Computed values

compound & space group & theory & remark & mixing energy relative to YCuSi and ScCuSi in the P63/mmc structure [meV per atom] \\
\hline
YSc$_{3}$Cu$_{4}$Si$_{4}$ (yttrium scandium copper silicide) & C2/m & PET-OMat-S (machine-learned potential) & doubtful: the cell and its end members may not have kept one structure & 8.073 \\
Y$_{3}$ScCu$_{4}$Si$_{4}$ (yttrium scandium copper silicide) & C2/m & r²SCAN & doubtful: the cell and its end members may not have kept one structure & 11.8 \\